* C14H12O8S4 [P-1], -1% uniaxial strain along [001]: LDA calculated band gap 0.71 eV
* tetragonal Cd$_{5}$LaY$_{4}$ [#123]: HSE06 calculated band gap 0.00 eV
* monoclinic AuPTe [#8], +1.2% [010] uniaxial strain: WC calculated band gap 0.00 eV
* tetragonal Co$_{3}$Mn$_{4}$Pt [#123], cell parameters taken from Mn$_{4}$Co$_{3}$Ni: HSE06 calculated band gap 0.00 eV